Simulation summary

TPSS predicts that ordered In0.5Ga0.5P0.75As0.25 [P-4m2] has a theoretical smallest direct gap of 0.789 eV.
r2SCAN gives TaPt4 [I4/m] a volume of 15.6 Å³/atom.
PBEsol predicts that ordered Ba0.25Ca0.75Te [Cmmm] has an energy of formation of -1.66 eV/atom.
HSE06 predicts that ordered Mg0.2Hg0.8Se0.4Te0.6 [I-4m2] has a volume of 32.2 Å³/atom.
PBEsol predicts that ordered Sc0.25In0.5Al0.25N [P2/m] has a lattice constant a of 5.461 Å, a lattice constant b of 3.169 Å, a lattice constant c of 5.473 Å, a density of 6.649 g/cm³, a mean distance to the nearest neighbour of 2.183 Å and a β of the conventional cell of 109.4 °.
r2SCAN predicts that CsNaLiP [R3m] has a theoretical band gap of 0.45 eV.
PBEsol gives Zr3NiO [Cmcm] (remark: without LO-TO splitting) a top optical phonon of 432 cm-1.
PBEsol+DMFT predicts that CoV2S6 [C2/m] has a largest lasting moment of a d shell in the paramagnet of 0.328 μB, a largest instantaneous moment of a d shell of 1.784 μB and a mass enhancement of the quasiparticles of 1.369.